First-principles data

Compound & Space group & Case & lab value & Functional & Remark & Result \\
\hline
MoRu3 & P63/mmc, #194 & - & - & HSE & - & calculated E_g 0.00 eV \\
FrRbLuInI6 & F-43m, #216 & - & - & r²SCAN & - & electron band mass 0.36 mₑ \\
BaCa2SeO6 & R-3, #148 & under biaxial strain of +2% in the (0001) plane, other dimensions fixed & - & r²SCAN & without LO-TO splitting & ω_max(Γ) 656 1/cm \\
Rb2Li2ZnCdSe4 & C222, #21 & - & - & r2SCAN+D3(BJ)-ATM & - & total (electronic + ionic) dielectric constant 9.4 \\
SrGa2S4 & I422, #97 & - & - & HSE & - & formation enthalpy -1.29 eV per atom \\
FePd7 & Fm-3m, #225 & - & - & RPA@PBEsol & doubtful: it includes the strain energy of another functional's geometry & formation enthalpy -0.13 eV per atom \\
SrAsH & P21/m, #11 & (010) in-plane biaxial strain of +1.6% & - & HSE & without LO-TO splitting & ω_max(Γ) 2005 1/cm \\
SrNi3ZnAl & P2/m, #10 & - & - & GGA-PBEsol & - & near-Fermi-level density of states (DOS, window half-width ≈ 0.2 eV) 0.580 states/eV per atom; G_VRH 51.28 GPa; VRH-averaged elastic modulus E 132.1 GPa; direction-averaged Drude plasma frequency 4.390 eV; orientation-averaged ρλ product 12.06 10⁻¹⁶ Ω m²; isotropic Poisson ratio (VRH) 0.288 \\
stannite Cu2HgGeS4 & - & - & Cu2HgGeS4 (high-temperature orthorhombic, Pmn21): band gap 1.6 eV & HSE12s+SOC & - & calculated E_g 1.46 eV \\
ZrRuC & P-62m, #189 & - & - & PET-OMAD-S (machine-learned potential) & - & G_VRH 145.9 GPa; VRH-averaged elastic modulus E 367.5 GPa; elastic constant C11 442.2 GPa; elastic constant C12 143.5 GPa; elastic constant C13 175.8 GPa; elastic constant C33 412.4 GPa \\
MgBi2Te4 & R-3m & +3.6% shear strain between [0001] and [1-100] & - & rVV10 & without LO-TO splitting & ω_max(Γ) 203 1/cm \\
BClBrI & P21/m, #11 & under 2 GPa pressure & - & LDA & - & lowest zone-center optical phonon frequency (negative if imaginary) 38.05 1/cm \\
CaMg3Se4 & Cm & - & - & GGA-PBEsol & - & total (electronic + ionic) dielectric constant 7.4 \\
K2Ca2PAs & P4mm, #99 & - & - & GGA-PBEsol & - & B_0 24 GPa \\
Hf2PdAu & Fm-3m, #225 & - & - & r²SCAN & - & calculated E_g 0.00 eV \\
LaAgSeS & P3m1, #156 & - & - & GGA-PBEsol & - & lowest zone-center optical phonon frequency (negative if imaginary) 12.61 1/cm; one-third of the trace of the high-frequency dielectric tensor 7.947; directionally averaged long-wavelength refractive index 2.819 \\
BaCaIn2Al2Te8 & P422 & -3% biaxial strain in the (001) plane & - & r²SCAN & - & cell parameter a 8.197 Å; c-axis length 7.134 Å; density 5.134 g/cm³; average distance from each atom to its closest neighbor 2.783 Å; minimum first-shell coordination distance d_min of In 2.808 Å; longest In–neighbour distance in the first coordination sphere 2.808 Å \\
Ca4AuZn & P4/mmm, #123 & - & - & r²SCAN & - & cell parameter a 3.668 Å; c-axis length 13.30 Å; density 3.924 g/cm³; average distance from each atom to its closest neighbor 3.133 Å \\
MgZn3S2Se2 & Amm2, #38 & - & - & PET-OMat-S (machine-learned potential) & - & average volume per atom 22.6 Å^3/atom \\
CaTiIr2Ge & I-4m2, #119 & - & - & HSE & - & calculated E_g 0.00 eV \\
Ta2HfAl9 & Fmmm & - & - & r²SCAN & - & resistivity ρ at 300 K 21.1 μΩ-cm \\
LaY2ZrO & P4/mmm, #123 & - & - & SCAN & - & average volume per atom 23.5 Å^3/atom \\
Cd2Zn5STe6 & R3m, #160 & - & - & GGA-PBEsol & - & formation enthalpy -0.40 eV per atom \\
Zr2TiS3H3I3 & Cm, #8 & - & - & r2SCAN+D3(BJ)-ATM & - & formation enthalpy -1.20 eV per atom \\
L21 Fe2MnGa & Fm-3m, #225 & - & - & PBEsol+DMFT & not the ground state & largest paramagnetic-state d-shell local moment at long times 2.910 μB; largest instantaneous d-shell moment m_inst 3.224 μB \\
CaInN & P4/nmm, #129 & in the SrInN lattice & - & GGA-PBEsol & - & near-Fermi-level density of states (DOS, window half-width ≈ 0.2 eV) 0.146 states/eV per atom \\
Pd3Cd & Pm-3m & - & - & PBEsol+DMFT & - & largest paramagnetic-state d-shell local moment at long times 0.045 μB; largest instantaneous d-shell moment m_inst 0.558 μB; quasiparticle mass enhancement 1.070 \\
RbKNa2SeS & Imm2, #44 & - & - & SevenNet-0 (machine-learned potential) & - & v_t (polycrystal) 1.911 km/s; Debye characteristic temperature from elastic data 205.3 K \\
SrScSb & I4/mmm, #139 & - & - & SG4 & without LO-TO splitting & ω_max(Γ) 220 1/cm \\
Ti2RhPt & P4/mmm & - & - & r2SCAN+SOC & - & near-Fermi-level density of states (DOS, window half-width ≈ 0.4 eV) 1.032 states/eV per atom \\
YRu2Cu2C & P4/mmm, #123 & - & - & SevenNet-0 (machine-learned potential) & - & B_0 157 GPa \\
Au4MnCu & P2/m & - & - & GGA-PBEsol & - & near-Fermi-level density of states (DOS, window half-width ≈ 0.4 eV) 0.399 states/eV per atom; DOS spin polarization near E_F -25.82 %; highest zone-center phonon frequency of the computed cell 224.8 1/cm; maximum local spin moment 3.935 μB \\